Computed values

Compound  System  Method  Remark  Initial-state O 1s core-level binding energy shift relative to the O average in the defect-free film [eV]  Initial-state contribution to the O 1s binding energy shift, referenced to the same atom with no defect present [eV]
a-Ga-Zn-O (cation ratio Ga:Zn = 2:1)  O atom (bonded to 2 Ga and 1 Zn; 3.48 Å from the defect) at an O vacancy (charge 0; the missing O was bonded to 3 Ga; nearest metals Ga at 1.5 Å, Ga at 1.9 Å, Ga at 2.2 Å, Ga at 3.1 Å and Zn at 3.4 Å)  r²SCAN  not checked against measurements; a learned potential made the glass; includes a lasting rearrangement of the glass; with the core hole its sign may differ  -0.39  -0.13
amorphous In-Zn oxide (In:Zn = 2:1)  O atom (bonded to 2 In and 2 Zn; 2.93 Å from the defect) at interstitial H (charge +1; as a hydroxyl; nearest metals Zn at 2.3 Å, Zn at 2.4 Å, In at 2.7 Å, Zn at 2.9 Å and In at 2.9 Å)  r²SCAN  not checked against measurements; a learned potential made the glass; without the cell's charged background, about 0.2 eV higher per unit of positive charge; with the core hole its sign may differ  -0.14  0.01